Calculated properties

We ran HSE06 on a hydrogen–nitrogen defect pair (H_i–N_C) in beta-carborundum (most stable configuration of each charge state) (remark: not checked against measurements) and found that its defect relaxation volume for q = 0 is -0.5 Å³, its minimum dE_f/dε over defect orientations for biaxial tensile strain in the (001) plane, charge state 0 is 6 meV/%, its max. slope of formation energy vs. (001) biaxial tensile strain across orientational variants of the defect, charge 0 is 16 meV/%, its dE_f/dε for uniaxial stress ∥ [110] (ε > 0 in tension, q = 0, min. over orientations) is -6 meV/% and its rate of change of the formation energy with uniaxial-stress tensile strain along [110], q = 0, highest value over orientations is 23 meV/%.
When a tantalum interstitial (Ta_i) in w-aluminium nitride (most stable configuration on the diffusion path) is calculated with r2SCAN (remark: not checked against measurements), the V_rel (q = +2, EF = VBM) is 21.0 Å³ and the relaxation volume of the defect with charge +2, electron chemical potential at the CBM is 34.5 Å³.